Calculated properties

An atomic N adsorbate on the (111)-oriented surface of Al in Fm-3m (unreconstructed, with the B step (close-packed, with a triangular microfacet), on the vicinal (332) surface with terraces 13.1 Å wide, one N per 8.5 Å of step, with N at the step, bonded to 2 Al of the step's foot, 1 Al of the terrace and 1 Al of the step's edge) was studied in PBEsol (remark: converged only to about 0.04 eV), where its work-function shift Δφ with respect to the clean surface equals -0.04 eV.
Within HSE06-D3(BJ)//r2SCAN+rVV10, the reaction Cu(en)* + Cl* → Cu vacancy + CuCl(en)(g) (en = ethylenediamine) at a top Cu atom (originally bonded to 3 Cl) on (110) facet of CuCl (1.60 nm² cell) (remark: not checked against measurements; the whole slab distorted, so it may not be the real surface) is found to have an energy change on desorption of the etch product of 1.77 eV.
Within r2SCAN, sulfur replacing carbon at the Shockley partial of 30° character in C in Fd-3m (Burgers vector 1/6⟨112⟩, line along ⟨110⟩, glide plane (111), core structure: glide set, with its core atoms paired along the line, one defect per 10.1 Å of line) (remark: this method missed its lab check in Si) is found to have a dislocation binding energy with the Fermi level at the middle of the band gap, positive if attractive, defect charge +1 in the bulk and 0 at the dislocation core of 3.83 eV, a defect–dislocation interaction energy at defect charge q = +2, with attraction counted as positive of 1.25 eV, a defect–dislocation interaction energy at defect charge q = +1, with attraction counted as positive of 2.95 eV, a defect–dislocation interaction energy at defect charge q = 0, with attraction counted as positive of 4.82 eV and a defect–dislocation interaction energy at defect charge q = -1, with attraction counted as positive of 5.29 eV.
Within DD-RSH-CAM, interstitial Pt in Ge4Se3S in P-1 (an ordered alloy) (remark: a lower state may be missing; a further charge may be stable; a charge may not be stable; this method missed its lab check) is found to have an upper limit of the stable charge-state range of 2 e and a lowest stable charge state of 0.00 e.
One impact of a neutral 50 eV Ar atom on β-Si3N4(0001), bare and reconstructed (incident at 75° from the normal, on a line that passes 1.55 Å from N 0.5 Å below the top and 1.64 Å from Si 0.9 Å below the top, slab at 0 K, depths below the host's highest atom, negative above it) was studied in r2SCAN molecular dynamics (remark: one trajectory, not a mean), where its potential energy change at 168.1 fs equals 3.49 eV.
Within r2SCAN+rVV10, the band of the antisymmetric Ge-O stretch of OH bonded to Ge (mixed with the Ge-O stretch of O bonded to Ge and Hf; torsion of OH bonded to Ge; one mode per cell) at the reacting site after the step Ge-O-H* + Hf(NMe2)4 → Ge-O-Hf(NMe2)3* + HNMe2 (earlier: GeCl4 binds at O-H and loses Cl as HCl, then H2O replaces the grafted group's Cl with OH, releasing HCl (three times)) on Q³ α-cristobalite SiO2(101) surface (4.9 SiOH nm⁻²) (1.6 nm² cell) (remark: not checked against measurements; the product may have lower forms) is found to have an infrared intensity per cell for polarization perpendicular to the surface of 6.1 km/mol.
interstitial O atom in the vicinity of the a-HfO2/a-In2O3 interface (0.0 Å into the amorphous HfO2 from interface 1, bonded to 1 Hf + 2 O at charge +2, bonded to 2 Hf + 1 In at charge -2) was studied in r2SCAN (remark: one site in one model; the same calculation in HSE06 missed its lab check), where its thermodynamic charge-state transition energy (+1/0) measured from the valence band top of amorphous In2O3 equals 0.23 eV and its thermodynamic charge-state transition energy (0/-2) measured from the valence band top of amorphous In2O3 equals 0.99 eV.
Within HSE06 on r2SCAN geometries, an O atom (bonded to 4 In at 2.09 to 2.27 Å) in amorphous In-Zn oxide (In:Zn = 2:1) (defect-free, quenched sample 4) (remark: such values missed their lab check; a learned potential made the glass) is found to have a C_Q(¹⁷O) of -2.73 MHz.